Simulation summary

DFT-PBEsol run on CoFeMn in I4mm (remark: doubtful: it includes the strain energy of another functional's geometry) finished: formation enthalpy = 0.04 eV per atom
PET-OMAD-S (machine-learned potential) run on Ru5TiW4 in P4/mmm finished: volume per atom = 14.4 Å3/atom
revPBE run on cubic CsPbBr3 in Pm-3m finished: electron effective mass = 0.23 mₑ
DFT (LDA) run on GeSc2Te4, freestanding sheet finished: calculated smallest valence-to-conduction band gap at the same k-point = 1.044 eV
DFT-PBE run on C2N3V5 in R-3m finished: mass density = 6.019 g/cm3, mean NN distance = 2.058 Å, lattice parameter a = 2.925 Å, lattice constant c = 35.83 Å, mean V-site bond distance (CN = 6) = 2.068 Å
PET-OMat-S (machine-learned potential) run on PtAl2 in I4/mmm finished: bulk modulus B = 144 GPa
SevenNet-l3i5 (machine-learned potential) run on NbO8Ru3 in Cmmm finished: volume per atom = 11.2 Å3/atom
DFT-HSE06 run on BaDyO6SrTa in F-43m finished: net spin moment = 0.50 μB/atom
DFT-PBE run on FeIrMn2 in Fm-3m finished: net spin moment = 1.76 μB/atom
r²SCAN+rVV10 run on CoCuNb in Imma finished: calculated band gap = 0.00 eV
DFT-PBEsol run on AgLaSe8W2 in I-4 finished: volume per atom = 25.8 Å3/atom
SevenNet-0 (machine-learned potential) run on AgLiO in P-42m finished: volume per atom = 15.4 Å3/atom
DFT-PBEsol run on Ti2SnMoS8 in C2/m, +5.4% shear strain between [010] and [100] finished: density of electronic states g(E) within roughly 0.4 eV on either side of the Fermi level = 0.407 states/eV per atom, strain-induced change in total energy = 6.547 meV per atom, shear stress = 1.892 GPa
DFT-PBE run on AgCo3 in Pm-3m finished: mass density = 9.371 g/cm3, mean NN distance = 2.613 Å, lattice parameter a = 3.695 Å, mean Ag-site bond distance (CN = 12) = 2.613 Å
DFT-r2SCAN run on Ag10CoO12Pb3 in C2 finished: maximum local spin moment = 2.910 μ_B
MACE-MPA-0 (machine-learned potential) run on Ge2PdPt5Si in Amm2 finished: lowest ω_opt(Γ) (< 0 if imaginary) = 46.06 cm^-1